Simulation summary

compound & space group & case & theory & remark & result \\
\hline
MgHg$_2$ZnS$_4$ & Pmn2$_1$ & (100) facet & DFT (r2SCAN) & - & surface energy γ 0.37 J m-2 \\
Ir(111)/CuSbS$_2$(001) stack & - & - & r2SCAN+rVV10 & - & shortest interatomic distance across the interface 2.31 Å; interfacial dipole 1.58 eV \\
cubic ZnS(110) deposited on KMgF$_3$(100) & - & - & r2SCAN+rVV10 with HSE06 band edges & - & valence-band offset (ZnS minus KMgF$_3$) 3.45 eV; conduction-band offset (ZnS minus KMgF$_3$) -2.94 eV \\
LaOCl(001)/LiCl(100) stack & - & - & r2SCAN+rVV10 & - & work of separation 0.182 J m-2; shortest interatomic distance across the interface 2.99 Å; interfacial dipole -0.0564 eV \\
PrGaSi & P$\bar{6}$m2 & - & DFT (r2SCAN) & 4f levels left out & calculated bandgap 0.00 eV \\
CsH(100) deposited on Y$_6$WO$_{12}$(11$\bar{2}$0) & - & - & r2SCAN+rVV10 with HSE06 band edges & - & valence-band offset (CsH minus Y$_6$WO$_{12}$) 0.928 eV; conduction-band offset (CsH minus Y$_6$WO$_{12}$) -0.267 eV \\
Fm-3m SrF2(111) on Pnma MoO3(100) & - & - & r2SCAN+rVV10 & - & work of separation 0.282 J m-2; shortest interatomic distance across the interface 2.78 Å; interfacial dipole 0.0701 eV \\
YP(100)/BaSnO$_3$(100) interface & - & - & r2SCAN+rVV10 with HSE06 band edges & this method failed a lab check: a barrier's change between two metals on one substrate & n-type barrier height -0.489 eV; p-type barrier height 3.07 eV \\
Fm-3m Pt(111) on P63/mmc MoS2(0001) & - & - & r2SCAN+rVV10 & - & shortest interatomic distance across the interface 2.44 Å; interfacial dipole 0.761 eV \\
LiCl(100) deposited on GaP(100) & - & - & r2SCAN+rVV10 with HSE06 band edges & - & valence-band offset (LiCl minus GaP) -3.32 eV; conduction-band offset (LiCl minus GaP) 2.36 eV \\
NdZn(110)/ZnF$_2$(100) stack & - & - & r2SCAN+rVV10 & - & shortest interatomic distance across the interface 2.26 Å; interfacial dipole -1.38 eV \\
Hf$_2$Ta$_4$N$_3$ & P4$_2$/mnm & - & DFT (r2SCAN) & - & average volume per atom 14.1 Å³ per atom \\